Calculated properties

Within PBEsol ΔSCF on r²SCAN+rVV10 geometries, a surface Ir atom (bonded to 9 Ir, and to Si of the adsorbate; 1.2 Å below the adsorbate-free surface's top heavy atom) beside reacted SiH2I2 (split into HISi (on Ir and O), OH (with O from the slab, with no bond to the surface) and I (on Ir)) on (111) surface of iridium with 25% of its fcc hollows occupied by oxygen in a 2×2 superstructure (coverage = 0.98/nm2) (remark: its lab check passed, but had no case like this; other products may be lower) is found to have an Ir 4f7/2 core-level binding energy (CLBE, Fermi-level reference, aligned to one measured peak) of 60.63 eV and a ΔE$_{B}$(Ir 4f7/2) relative to the substrate line of -0.18 eV.